Simulation summary

NbSn2S3Se3 (P3m1), -3% biaxial strain in the (0001) plane / PBE+D3(BJ) / volume: 21.4 Å^3/atom